Calculated properties

At the DFT-r2SCAN level, Sc5Au2In4 in Pbam shows a calculated band-gap energy (incl. SOC) of 0.00 eV.
According to DFT-r2SCAN, HfZr$_{2}$CoRh$_{2}$Al$_{3}$ in Amm2, No. 38 has a density of states at the Fermi level with spin-orbit coupling of 0.52 per eV per atom and an atomisation energy per atom including spin-orbit effects of 5.56 eV per atom.
According to r2SCAN+rVV10 shifted to the HSE06 gap, CsPbIBr$_{2}$ in P4/mbm, No. 127 has a calculated absorption onset energy minus bandgap of 0.06 eV, a direct absorption edge (α = 10 μm⁻¹) of 2.98 eV, a 589 nm absorption coefficient due to k-conserving transitions of 0.00 per μm and a theoretical maximum power conversion efficiency of a 0.5 μm thick solar cell from direct absorption of 17.4 %.
According to DFT-HSE06, pyrite-type MnSe2 in Pa-3 has a calculated E$_{g}$^dir of 1.87 eV.
At the DFT-r2SCAN level, Mg$_{6}$RhIr$_{2}$ in P$\bar{3}$m1, No. 164 shows an electronic DOS at the Fermi energy of 0.31 per eV per atom.
According to DFT-r2SCAN, NaIr2Ga2 in P4/mbm has an unscreened Drude ħω_p of 4.10 eV, a minimum principal-axis bare plasma energy ħω_p,min of 4.01 eV, a ħω of the lowest plasmon of 17.73 eV, a plasmonic quality factor −ε$_{1}$/ε$_{2}$ at 633 nm of 0.23, a solar absorptivity of the opaque material of 44 % and a light transmittance τ$_{v}$ of a 10 nm layer of 34 %.
According to DFT-r2SCAN, PaNF in R$\bar{3}$m, No. 166 has an electron band mass of 8.70 m_e.
According to DFT-r2SCAN, Sc2Pd2Ga3Al in Cm has a hyperbolic spectral bandwidth Δ(ħω) of 0.00 eV and an average interband contribution to Im(ε) in the 800–2500 nm range of 30.
At the DFT-r2SCAN level, Ca$_{3}$Ag$_{8}$Bi in R3m, No. 160 shows an ε″ (interband, 0.5 eV) of 97, an ε″ (interband, 0.75 eV) of 84, an ε″ (interband, 1 eV) of 47, an ε″ (interband, 1.25 eV) of 31, an ε″ (interband, 1.5 eV) of 23 and an ε″ (interband, 2 eV) of 14.
At the r2SCAN+rVV10 level, Nd$_{2}$(XeF$_{2}$)$_{5}$(AsF$_{6}$)$_{6}$ in C2/m, No. 12 shows a number of electrons in occupied 5d states per Nd atom of 0.9, a centroid of the occupied Nd 5d PDOS (E$_{VBM}$ = 0) of -4.11 eV, a number of electrons in occupied 4s states per As atom of 0.6, a centroid of the occupied As 4s PDOS (E$_{VBM}$ = 0) of -9.41 eV, a number of electrons in occupied 4p states per As atom of 0.9 and a centroid of the occupied As 4p PDOS (E$_{VBM}$ = 0) of -5.65 eV.
At the DFT-r2SCAN level, Mg$_{6}$InSn$_{2}$ in Immm, No. 71 shows a color coordinate L* of 92, an a* value of -2, a b* coordinate in CIELAB colour space of -2 and a chroma in the CIE L*a*b* colour space of 3.
At the DFT-r2SCAN level, Y$_{5}$AgAl$_{4}$ in P4/mmm, No. 123 shows a ρ × λ (worst axis) of 61.1 ×10⁻¹⁶ Ω m².
At the DFT-r2SCAN level, NiPd in Cmcm, No. 63 shows an unsigned quadrupole coupling constant (QCC) of Pd of 20.8 MHz and a highest nuclear quadrupole resonance frequency of palladium of 5.68 MHz.
At the r2SCAN with spin–orbit coupling level, BaSrAgBi in F-43m shows a SOC-induced valence-band spin splitting of 41 meV, a linear-in-k valence-band spin-splitting parameter of 1.4 eV Å and a conduction-band spin splitting Δ$_{c}$ of 0.00 meV.
At the r2SCAN+rVV10 level, C$_{18}$H$_{20}$N$_{2}$ in P2$_{1}$/c, No. 14 shows an E$_{hull}$ of 158 meV per atom, an E$_{coh}$ per atom of 4.90 eV per atom and a theoretical density of 1.28 g/cm^3.
According to DFT-r2SCAN, Sc$_{3}$Co$_{8}$Ga in R3m, No. 160 has a mean atomic volume of 13.4 Å^3/atom.